Computed values

Cu on the Ga site in monoclinic Ga2O3 (uncharged, at the octahedral gallium position, 2 unpaired e⁻) was studied in DFT-r2SCAN, where its distance from Cu to O (the nearest O) equals 1.95 Å, its stretching force constant between Cu and O (the nearest O) equals 6.0 eV/Å², its distance from Cu to O (the 2nd to 3rd nearest O) equals 1.98 Å, its stretching force constant between Cu and O (the 2nd to 3rd nearest O) equals 4.8 eV/Å², its distance from Cu to O (the 4th nearest O) equals 2.00 Å and its stretching force constant between Cu and O (the 4th nearest O) equals 4.1 eV/Å².